When the band of the scissor of NH2 bonded to Hf and N (mixed with the scissor of NH2 bonded to Hf and Si; one mode per cell) at the reacting site after the step N-HfCl3* + N2H4 → N-HfCl2(NHNH2)* + HCl (earlier: HfCl4 binds at N-H and loses Cl as HCl) on β-Si3N4(0001) (NH2: 6.0 nm⁻², NH: 6.0 nm⁻²) (1.5 nm² per periodic cell) is calculated with r2SCAN+rVV10 (remark: such values missed their lab check in r2SCAN+rVV10; the product may have lower forms), the harmonic wavenumber is 1622 cm-1 and the harmonic wavenumber with D in place of H is 1195 cm-1.

When the Ga-N pair (Ga_As–N_As) in ZB GaAs (charge -2, Cs symmetry, local vibrational mode: the highest of 3) is calculated with HSE06 at r2SCAN's lattice, the harmonic wavenumber (64-site cell, one k-point) is 493 cm-1.

We ran rev-vdW-DF2 on the band of the antisymmetric C-H stretch of CH3 bonded to two Al (the higher in wavenumber of 2 such; one mode per cell) at the reacting site after the step O-SiMe3* + Al2Me6 → O-Al2Me5* + SiMe4 (earlier: SiMe3(NMe2) binds at O-H and loses NMe2 as HNMe2) on α-cristobalite SiO2(101) with a single-silanol density of 4.9 nm⁻² (1.6 nm² per periodic cell) (remark: such values missed their lab check in r2SCAN+rVV10; the product may have lower forms) and found that its harmonic wavenumber is 3052 cm-1.

When N on O's site next to a vacancy of Y in cubic Y2O3 (Ia-3) (charge +4, C1 symmetry, local vibrational mode: the 3rd highest of 6, mostly of atoms other than the defect's N) is calculated with r2SCAN meta-GGA (remark: its lab check passed, but had no case like this), the harmonic wavenumber is 1072 cm-1.

When the band of the symmetric stretch of H bonded to B and Ge (mixed with the antisymmetric stretch of H bonded to B and Ge; one mode per cell) at the reacting site after the step B2H6(g) → BH3* + BH3(g) (at the two atoms of one dimer (bare Ge and bare Ge)) on Ge(001)-(2×1):H surface (termination intact outside the sites involved) (2.6 nm² per periodic cell) is calculated with r2SCAN+rVV10 (remark: the product may have lower forms), the harmonic wavenumber is 1537 cm-1 and the harmonic wavenumber with D in place of H is 1105 cm-1.

When a gain peak (mostly the antisymmetric deformation of CH3 bonded to C) in the infrared difference spectrum (after less before, reacting groups only, field normal to the surface, 20 cm-1 line width) of the step ZnEt* → Zn* + Et* (earlier: ZnEt2 dissociates at its bond to Et) on clean (0001) surface of ruthenium (1.0 nm² per periodic cell) is calculated with r2SCAN+rVV10 (remark: such values missed their lab check in r2SCAN+rVV10; the product may have lower forms), the harmonic wavenumber is 1465 cm-1.

We ran r2SCAN+rVV10 on a loss peak (mostly the antisymmetric C-H stretch of CH3 bonded to Al) in the infrared difference spectrum (after less before, reacting groups only, field normal to the surface, 20 cm-1 line width) of the step AlMe2* → AlMe* + Me* (earlier: AlMe3 monomer dissociates at its bond to Me) on bare amorphous-InGaZnO4 surface (1.2 nm² per periodic cell) (remark: such values missed their lab check in r2SCAN+rVV10; one small patch, and a learned potential made the glass; the product may have lower forms) and found that its harmonic wavenumber is 3069 cm-1.

When the H-H pair (H_i–H_i) in hexagonal GeO2 (charge 0, C2 symmetry, local vibrational mode: the 3rd highest of 5, a rattling of H2 mixed with its rotation, which is far from harmonic, in a phonon gap) is calculated with r2SCAN meta-GGA (remark: its lab check passed, but had no case like this), the harmonic wavenumber is 733 cm-1.

We ran r2SCAN+rVV10 on a gain peak (mostly the umbrella of CH3 bonded to Si) in the infrared difference spectrum (after less before, reacting groups only, field normal to the surface, 20 cm-1 line width) of the step SiMe3Cl → SiMe3* + Cl* on bare TiN(100) (1.2 nm² cell) (remark: such values missed their lab check in r2SCAN+rVV10; the product may have lower forms) and found that its harmonic wavenumber is 1299 cm-1.

We ran r2SCAN+rVV10 on a gain peak (mostly the umbrella of CH3 bonded to Si) in the infrared difference spectrum (after less before, reacting groups only, field normal to the surface, 20 cm-1 line width) of the step SiMe3(NMe2) → SiMe3* + NMe2* on bare Rh(111) (1.0 nm² cell) (remark: such values missed their lab check in r2SCAN+rVV10; the product may have lower forms) and found that its harmonic wavenumber is 1244 cm-1.

We ran rev-vdW-DF2 on the band of the antisymmetric Si-Cl stretch of Cl bonded to Si (one mode per cell) at the reacting site after the step SiCl4 → SiCl3* + Cl* on pristine m-HfO2(-111) surface (1.3 nm² per periodic cell) (remark: such values missed their lab check in r2SCAN+rVV10; the product may have lower forms) and found that its harmonic wavenumber is 599 cm-1.

We ran PBEsol at r2SCAN's lattice on the Si-Sr pair (Si_La–Sr_La) in hexagonal La2O3 (charge 0, C1 but nearly Cs symmetry, local vibrational mode: the 2nd highest of 4) (remark: its lab check passed, but had no case like this) and found that its harmonic wavenumber is 825 cm-1.

When the band of the skeletal bend at C bonded to O and Ru (mixed with the skeletal bend at Ru bonded to three Al and six C; the 3rd highest in wavenumber of 3 such; one mode per cell) at the reacting site after the step Ru(dmbd)(CO)3 → Ru(dmbd)(CO)2* + CO* (dmbd = 2,3-dimethylbutadiene) on clean (111) surface of aluminum (1.1 nm² per periodic cell) is calculated with rev-vdW-DF2 (remark: such values missed their lab check in r2SCAN+rVV10; the product may have lower forms), the harmonic wavenumber is 383 cm-1.

When the band of the C-O stretch of O bonded to C and Ir (mixed with the antisymmetric deformation of CH3 bonded to C; C-C stretch of CH bonded to two C; the lower in wavenumber of 2 such; one mode per cell) at the reacting site after the step Si-H* + Ir(acac)3 → Si-Ir(acac)2* + Hacac on H-saturated Si(100)-2×1 (two H per dimer, one on each Si) (1.2 nm² per periodic cell) is calculated with r2SCAN+rVV10 (remark: the product may have lower forms), the harmonic wavenumber is 1410 cm-1 and the harmonic wavenumber with D in place of H is 1404 cm-1.

When the Si-O pair (Si_Ga–O_i) in monoclinic Ga2O3 (charge +1, at a 4-fold site of Ga and a 3-fold site of O, Cs symmetry, local vibrational mode: the highest of 5, mainly a stretch of O-O) is calculated with r2SCAN meta-GGA (remark: its lab check passed, but had no case like this), the harmonic wavenumber is 1060 cm-1, the harmonic wavenumber (³⁰Si in place of ²⁸Si at the defect's Si) is 1059 cm-1, the harmonic wavenumber (¹⁸O in place of ¹⁶O at the defect's O) is 1033 cm-1 and the harmonic wavenumber (¹⁸O in place of ¹⁶O at an O 1.43 Å from the defect's O) is 1031 cm-1.

When the N-Zn pair (N_O–Zn_i) in zincite (ZnO) (charge +1, C1 symmetry, local vibrational mode: the highest of 3 found about its light atoms, mainly a stretch of Zn-N) is calculated with RPBE at r2SCAN's lattice (remark: its lab check passed, but had no case like this), the harmonic wavenumber is 653 cm-1.